Calculated properties

DFT-PBEsol run on AgSe(010) surface [C2/c, monoclinic], slab thickness = 6.2 Å finished: computed band gap = 0.0 eV
SCAN run on In₂AlAs₂Sb [Imm2, orthorhombic] finished: computed E_g (direct) = 0.175 eV
DFT-PBE run on ZnHgTe₂(112̄0) surface [R3m, rhombohedral], slab thickness = 11.3 Å finished: specific surface energy = 0.1 J/m2
DFT-HSE06 run on MoSeTe [P6̄m2, hexagonal], niobium incorporated on the molybdenum sublattice (next to 3 Se and 3 Te), 25% Nb-doped (remark: doubtful: the moment doesn't fit the electron count, so bands are partly filled on this k-mesh) finished: computed gap between the highest occupied and lowest unoccupied levels = 0.000 eV, net spin magnetization integrated over the cell = 0.592 Bohr magnetons, highest spin magnetic moment among all atomic sites = 0.450 Bohr magnetons